DFT results

crystal & symmetry & system & theory & remark & highest zone-center phonon frequency [cm⁻¹] \\
\hline
Cu2 Hg1 Pb1 S1 Se3 & Cm & at the lattice parameters of Cu$_{2}$HgGeSSe$_{3}$ & PBEsol & without LO-TO splitting & 346 \\
Fe1 Ga5 Hf1 & P4/mmm & - & HSE06 & without LO-TO splitting & 304 \\